## PbW2O8 (space group P2/c, monoclinic)
the study of doping limits (r2SCAN, against HSE06's band edges) results
n-type doping limit below the conduction-band bottom: -0.23 eV
p-type doping limit above the valence-band top: 1.72 eV

## MgHg3S4 (space group P-43m)
the study of doping limits (r2SCAN+rVV10, against HSE06's band edges) results
n-type doping limit below the conduction-band bottom: -0.42 eV
p-type doping limit above the valence-band top: 0.36 eV

## delafossite copper gallium oxide (space group R-3m, rhombohedral)
the study of doping limits (r2SCAN, against HSE06's band edges) results
n-type doping limit below the conduction-band bottom: 0.636 eV
p-type doping limit above the valence-band top: -0.70 eV

## orthorhombic Sr2Ge (space group Pnma)
the study of doping limits (r2SCAN, against HSE06's band edges) results
n-type doping limit below the conduction-band bottom: -0.60 eV
p-type doping limit above the valence-band top: -0.30 eV

## ZnAl2O4 spinel (space group Fd-3m)
the study of doping limits (r2SCAN, against HSE06's band edges) results
n-type doping limit below the conduction-band bottom: 0.64 eV
p-type doping limit above the valence-band top: 1.84 eV

## NaAg3TiTe4 (space group P-43m)
the study of doping limits (r2SCAN+rVV10, against HSE06's band edges) results
n-type doping limit below the conduction-band bottom: 1.07 eV
p-type doping limit above the valence-band top: 0.00 eV
lower doping limit: 0.00 eV

## CaLu2O4 (space group Pnma)
the study of doping limits (r2SCAN, against HSE06's band edges) results
n-type doping limit below the conduction-band bottom: 0.62 eV
p-type doping limit above the valence-band top: 1.11 eV

## AgCuGa2O4 (space group P-6m2, hexagonal)
the study of doping limits (r2SCAN, against HSE06's band edges) results
n-type doping limit below the conduction-band bottom: 0.219 eV
p-type doping limit above the valence-band top: -0.79 eV

## wurtzite-stannite Cu2HgSiS4
the study of doping limits (r2SCAN, against HSE06's band edges) results
n-type doping limit below the conduction-band bottom: 0.683 eV
p-type doping limit above the valence-band top: 0.18 eV

## wolframite indium tantalate (space group P2/c, monoclinic)
the study of doping limits (r2SCAN, against HSE06's band edges) results
n-type doping limit below the conduction-band bottom: 0.59 eV
p-type doping limit above the valence-band top: 2.03 eV

## SrCaSn (space group Pnma)
the study of doping limits (r2SCAN, against HSE06's band edges) results
n-type doping limit below the conduction-band bottom: -0.75 eV
p-type doping limit above the valence-band top: -0.58 eV

## gallium(III) telluride (space group Cc, monoclinic)
the study of doping limits (r2SCAN, against HSE06's band edges) results
n-type doping limit below the conduction-band bottom: 0.17 eV
p-type doping limit above the valence-band top: -0.18 eV
lower doping limit: -0.18 eV

## CsSbO3 (space group R-3, rhombohedral)
the study of doping limits (r2SCAN+rVV10, against HSE06's band edges) results
n-type doping limit below the conduction-band bottom: 0.64 eV
p-type doping limit above the valence-band top: 1.70 eV

## Cu2CdSnTe3S (space group Cm, monoclinic)
the study of doping limits (r2SCAN, against HSE06's band edges) results
n-type doping limit below the conduction-band bottom: 0.19 eV
p-type doping limit above the valence-band top: 0.02 eV
higher doping limit: 0.19 eV

## ordered GaAs0.875P0.125 (space group F-43m, cubic)
the study of doping limits (r2SCAN, against HSE06's band edges) results
n-type doping limit below the conduction-band bottom: -0.23 eV
p-type doping limit above the valence-band top: -0.79 eV

## Ag2SiTe2S (space group Cmc21, orthorhombic)
the study of doping limits (r2SCAN, against HSE06's band edges) results
n-type doping limit below the conduction-band bottom: 0.80 eV